When triclinic Pd<sub>3</sub>Pt<sub>3</sub>SiY<sub>2</sub> (P1) is calculated with AM05 (remark: doubtful: it includes the strain energy of another functional's geometry), the energy of mixing from Y2Pt6Si and Y2Pd6Si in the R-3m structure is -15.75 meV/atom.